Simulation summary

alpha-SrGe(PO4)2, temp. 300 K
functional: DFT (r2SCAN)
median group velocity of heat-carrying phonons along the direction of lowest thermal conductivity: 2.2 km s⁻¹
median lifetime of heat-carrying phonons along the direction of lowest thermal conductivity: 8.2 ps